Calculated properties

hexagonal Pt3Pd3GeSi2 [P-62m, no. 189] was studied in r²SCAN, where its calculated VBM–CBM gap equals 0.0 eV. Within GGA-PBEsol, monoclinic ordered Ga0.5Al0.5BN2 [Cm, no. 8] (under biaxial strain of -1.2% in the (001) plane) is found to have a hole effective mass (harmonic mean over directions) of 0.700 m_e, an energy relative to the unstrained structure of 4.142 meV atom⁻¹ and a ⟨σ∥⟩ (tension positive) of -6.570 GPa.